zinc-blende beryllium oxide (+1% isotropic strain within the (110) plane) was studied in r2SCAN, where its calculated min. direct gap equals 8.250 eV. Measurements on unstrained BeO (P63mc) find a band gap of 10.59 eV (ground-state structure, not zinc-blende; at Γ).
Within TASK, CuK3C4N4 in R3c is found to have a calculated min. direct gap of 5.196 eV.
wulfenite (lead molybdate) in I41/a (P = 3 GPa) was studied in B3LYP, where its calculated min. direct gap equals 4.359 eV.
ZnCdTe2 in Pmm2 was studied in PBEsol, where its calculated min. direct gap equals 0.837 eV.
Within GW (G0W0 from r2SCAN), carbon dioxide in R-3m (P = 1.5 GPa) is found to have a calculated min. direct gap of 11.84 eV.
Within HSE06, MgMoN2 in P63/mmc (+1% uniaxial strain along [0001]) is found to have a calculated min. direct gap of 2.484 eV, an E(ε) − E(0) of 1.603 meV atom⁻¹ and a uniaxial stress (+ tensile, − compressive) of 5.412 GPa.
Within revPBE0, CdMgSTe in Pmm2 (-4.5% (001) biaxial strain, out-of-plane dimension fixed) is found to have a calculated min. direct gap of 2.754 eV.
PdKCsCl4 in Pmmm (+3% isotropic strain within the (001) plane) was studied in B3PW91, where its calculated min. direct gap equals 3.574 eV.
Within r2SCANh, Cd3PbS4 in Cm (+1% isotropic strain within the (100) plane) is found to have a calculated min. direct gap of 2.738 eV.
aluminum phosphide in P42/mnm (+1.5% isotropic strain within the (100) plane) was studied in evGW@r2SCAN, where its calculated min. direct gap equals 2.769 eV. In experiments on unstrained AlP (F-43m), the smallest direct gap is 3.6 eV (298 K).
mercuric fluoride in Pnma (ε_[100] = +1%, uniaxial) was studied in rVV10, where its calculated min. direct gap equals 0.730 eV.
Within mBJ, AlIn3As3Sb in Pm is found to have a calculated min. direct gap of 0.326 eV.